DFT results

## monoclinic hafnium(IV) oxide, S–Ti complex (S_O–Ti_Hf), charge -1, spin 1/2, on the O site with 3 Hf at a mean 2.08 Å, about C1 symmetry, nucleus: S with 1 Ti at 2.31 Å and 2 Hf at 2.40 to 2.49 Å, part of the defect, 2.31 Å from the atom with the most spin
HSE06 results
remark: the isotropic part lacks core polarization
³³S Fermi contact hyperfine coupling: -7.60 MHz
³³S anisotropic hf interaction constant b (A_parallel = a_iso + 2b): -0.81 MHz